Task: estimate the r2SCAN result for Ag2CdGeSeTe3 in P1 (remark: doubtful: a label or description may not fit the structure that was computed).
Answer: volumetric mass density 5.837 g/cc and average nearest-neighbor distance 2.586 Å